Computed values

- bare Cu$_2$O (111) substrate, N atom (in H8NSi3; bonded to 3 Si) of reacted trisilylamine (split into H8NSi3 (on Cu and O) and H (on Cu)), coverage 0.81 per nm²: r2SCAN ΔSCF on r2SCAN+rVV10 geometries (remark: its lab check passed, but had no case like this; another termination may be more stable; the surface is metastable, as it has a lower form; other products may be lower) N 1s binding energy (referenced to the vacuum level of the adsorbate-free surface, calibrated to one measured line) 403.24 eV
- ordered Mg$_{0.75}$Cd$_{0.25}$Te in P$\bar{4}$3m, #215, niobium replacing magnesium, an ordered alloy: r2SCAN+rVV10 with HSE06 band edges (remark: a further charge may be stable; a charge may not be stable) highest stable defect charge state 3 e
- amorphous oxide of Ga and Zn in the atomic ratio 1:1, Zn atom (bonded to 4 O and 1 H; to 4 O without the defect; 2.20 Å from the defect) at interstitial H (charge -1; as H on metal; nearest metals Zn at 1.6 Å, Zn at 2.2 Å, Zn at 2.4 Å, Zn at 2.8 Å and Ga at 2.8 Å): DFT (r2SCAN) (remark: such values missed their lab check; a learned potential made the glass; usually not the lowest form at this charge; includes a lasting rearrangement of the glass) ⁶⁷Zn quadrupolar coupling constant C_Q -34.6 MHz, η (EFG) 0.88
- the reaction Cu(hfac)(cod)(g) → Cu(s) + 41/4 C(s) + CO2(g) + 7/4 CH4(g) + 6 HF(g), cod: 1,5-cyclooctadiene, hfac: hexafluoroacetylacetonate: RPBE//rev-vdW-DF2 (remark: this method missed its lab check, putting depositions too far uphill) reaction energy (electronic) -5.75 eV, ΔG$_{rxn}$ (200 °C, each gas at 1 bar) -11.29 eV, ΔG$_{rxn}$ (300 °C, each gas at 1 bar) -12.34 eV, ΔG$_{rxn}$ (400 °C, each gas at 1 bar) -13.39 eV
- cleavage of the In–N bond by H$_3$PO$_4$ in water for the InCl$_2$(H$_2$O)-NHIn(OH)$_2$(H$_2$O) cluster model of InN, 3 further explicit waters, etchant at 1 mol/L, a path on which the metal first binds the new group: PBE0-D3(BJ)/SMD//B3LYP-D4 (remark: this method missed its lab check; the change with temperature is unreliable; the metal has fewer neighbors than in many solids, so may react far more easily than its film; the metal may hold too few waters; ωB97M-V's barriers on metals are below measured ones; forms with a further bridge, which can be much lower, were left out) common logarithm of the transition-state theory (TST) rate per bond per second in 1 molar etchant at 80 °C 2.9, common logarithm of the transition-state theory (TST) rate per bond per second in 1 molar etchant at 160 °C 4.9
- Si(100)-(2×1) fully terminated by H–Si–Si–OH dimers, all oriented the same way along the row, reaction O-H* + AlMe2(OiPr) → O-AlMe(OiPr)* + CH4 (first ligand exchange), 1.18 nm² cell: transition-state theory on HSE06-D3(BJ)//r2SCAN+rVV10 with a ωB97M-V cluster correction (remark: r2SCAN+rVV10 missed its lab check on barriers) log10 of the rate constant (s⁻¹) for reaction from the adsorbed state at 100 °C 1.3, log10 of the rate constant (s⁻¹) for reaction from the adsorbed state at 200 °C 3.6, log10 of the rate constant (s⁻¹) for reaction from the adsorbed state at 300 °C 5.2, log10 of the rate constant (s⁻¹) for reaction from the adsorbed state at 400 °C 6.2
- amorphous-phase Ga$_2$O$_3$, O atom (bonded to 3 Ga; 2.75 Å from the defect) at an O vacancy holding two H (charge +2; as one H on metal and a hydroxyl; the missing O was bonded to 3 Ga; nearest metals Ga at 1.7 Å, Ga at 2.1 Å, Ga at 2.9 Å, Ga at 3.3 Å and Ga at 3.4 Å): LAK on r2SCAN geometries (remark: such values missed their lab check; a learned potential made the glass) ¹⁷O quadrupolar coupling constant C_Q 5.91 MHz
- cadmoselite (CdSe), niobium replacing cadmium: DD-RSH-CAM Nb–Se nearest-neighbour bond length for charge +3 2.41 Å, magnitude of the Nb displacement from its lattice site for defect charge +3 0.02 Å, Nb–Se nearest-neighbour bond length for charge +2 2.47 Å, magnitude of the Nb displacement from its lattice site for defect charge +2 0.02 Å, Nb–Se nearest-neighbour bond length for charge +1 2.54 Å, magnitude of the Nb displacement from its lattice site for defect charge +1 0.03 Å
- Cl diffusion along the coherent interface of Ir(111) with Ru(0001), matched at 1:1 surface cells, rotated by 0°, Ru strained by 0.5% and 0.5%: DFT (PBEsol) (remark: the same calculation in r2SCAN missed its lab check; an idealized interface) migration energy of the Cl–vacancy pair on Ir sites along [$\bar{1}$01] 3.21 eV, migration energy of the Cl–vacancy pair on Ir sites along [1$\bar{2}$1] 3.21 eV
- SiC in P63mc, Fe on Si's site at the C core of the basal 30° Shockley partial, 4H polytype, Burgers vector 1/3⟨1-100⟩, line along ⟨11-20⟩, glide plane (0001), core structure: glide set, with its core atoms paired along the line, one defect per 12.3 Å of line: DFT (r2SCAN) (remark: an electronic state is unsure) d$_{NN}$(Fe), bulk, q = -1 2.00 Å, Löwdin partial charge of Fe in the bulk for the -1 charge state 1.37 e, Hirshfeld-projected atomic moment of iron in the bulk for defect charge -1 3.66 Bohr magnetons
- bare RuAl (110) substrate, Co atom (bonded to 4 C and Co, and to Ru and Al of the surface) of intact adsorbed dicobalt hexacarbonyl tert-butylacetylene, coverage 1.00 per nm²: PBEsol ΔSCF on r2SCAN+rVV10 geometries (remark: its lab check passed, but had no case like this; partly dissociated, with a bond stretched by over 18%; its calibration, in a metal, may not carry over; at best metastable, as a reacted form is lower; less sure for a transition metal in a compound) Co 2p3/2 core-level binding energy relative to E$_F$ (calibrated against one experimental peak) 778.72 eV
- periclase (MgO), rhenium replacing magnesium, in its lowest form at each charge: hybrid DFT (HSE06) (remark: the supercell may bias an open shell's anisotropy; not checked against measurements) minimum principal component of the elastic dipole tensor for q = 0 (positive = expansive) 2.8 eV, median of the three elastic dipole tensor eigenvalues for the defect with charge 0 (positive when the crystal tends to expand) 2.8 eV, largest principal value of the elastic dipole tensor in charge state 0 (positive for lattice expansion) 4.7 eV
- hydrolytic cleavage of the silicon–germanium bond of the SiGe model compound SiH$_2$(OH)-GeH$_3$ facilitated by aqueous NH$_3$, 3 further explicit waters, etchant at 1 mol/L, associative path: PBE0-D3(BJ)/SMD//B3LYP-D4 (remark: this method missed its lab check; the change with temperature is unreliable; ωB97M-V's barriers for Ge and SiGe are far above those from measured etch rates) common logarithm of the transition-state theory (TST) rate per bond per second in 1 molar etchant at 80 °C 4.8
- zinc blende AlAs, magnesium interstitial migration, path: the lowest for long-range travel, charge +2: DFT (r2SCAN) (remark: not checked against measurements) minimum eigenvalue of ΔP$_{ij}$ = P$_{ij}$(saddle) − ⟨P$_{ij}$(ground state)⟩, averaged over orientations, P being the elastic dipole tensor (positive for expansion) -1.9 eV, intermediate principal component of the activation elastic dipole, saddle point minus orientation-averaged ground state (positive if it expands the crystal) 3.2 eV, largest eigenvalue of ΔP$_{ij}$ = P$_{ij}$(saddle) − ⟨P$_{ij}$(ground state)⟩ averaged over orientations (positive for lattice expansion) 3.2 eV
- amorphous oxide of Ga and Zn in the atomic ratio 2:1, O atom (bonded to 2 Ga at 1.83 to 1.84 Å), defect-free, quenched sample 7: r2SCAN with semicore states (remark: such values missed their lab check; a learned potential made the glass) ¹⁷O quadrupolar coupling constant C_Q -5.84 MHz
- wurtzite BeO, beryllium vacancy, net spin 1 μB at charge -1 and 0 μB at charge -2: DFT (r2SCAN) (remark: the carrier changes its orbital on the way; such barriers missed their lab check, and real ones can be far lower) activation barrier for capture of a hole at charge -2, Marcus model 0.52 eV